{"compound": "glassy InGaZnO4", "system": "In atom (bonded to 5 O; to 6 O without the defect; 2.33 Å from the defect) at an O vacancy holding one H (charge +1; as H on metal; the missing O was bonded to 1 In, 1 Ga and 2 Zn; nearest metals Ga at 1.9 Å, In at 2.3 Å, Zn at 2.6 Å, Zn at 3.1 Å and In at 3.6 Å)", "method": "r2SCAN", "remark": "such values missed their lab check, which had only other elements; a learned potential made the glass; includes a lasting rearrangement of the glass", "¹¹⁵In NQCC (C_Q) [MHz]": -257, "EFG tensor asymmetry": 0.72}